According to DFT-PBEsol, As substituting for Si in WGeSi (space group I4mm) (1 in 9) has a unit-cell parameter a of 3.263 Å, a c-axis lattice parameter of 8.057 Å, an average nearest-neighbor distance at the 10-coordinate dopant site of 2.693 Å and a volume change per atom of 0.899 %. According to PET-MAD-S 1.6 (machine-learned potential), the (101) surface plane of ε-TiH₂ (space group I4/mmm, No. 139) (film 12.7 angstroms in thickness) has a surface energy γ of 1.12 J m⁻². According to PBE+D3, the (110) surface plane of Na₂LiGaAs₂ (space group Cmce, No. 64) (film 9.2 angstroms in thickness) has an electron affinity χ of 3.13 eV. At the WC level, the (111) surface of L12 AuAg3 (space group Pm-3m) (4.8 Å film) shows a calculated band gap of 0.00 eV. According to rSCAN, BaSr₃Al₂Nb₂O₁₂ (space group I4mm, No. 107) (remark: doubtful: it includes the strain energy of another functional's geometry) has an E_f of -3.28 eV/atom. At the DFT (LDA) level, the (100) surface plane of B19 WIr (film 13.3 angstroms in thickness) shows a work function φ of 4.84 eV. At the PBE+D3(BJ) level, a 2D sheet of 2H-NbS₂ (4L) shows a work function φ of 6.08 eV. At the DFT-PBEsol level, the (11-20) surface plane of InAl₂P₃ (space group P3m1, No. 156) (film 5.9 angstroms in thickness) shows an ionization potential (IP) of 5.55 eV.